DFT results

HfO2 (Pca21), Al on Hf's site next to Zr on Hf's site / r²SCAN / pair binding energy for (Al_Hf-Zr_Hf)^{0} from Al_Hf^{0} + Zr_Hf^{0} (positive if bound) 0.01 eV / pair binding energy for (Al_Hf-Zr_Hf)^{-} from Al_Hf^{-} + Zr_Hf^{0} (positive if bound) 0.03 eV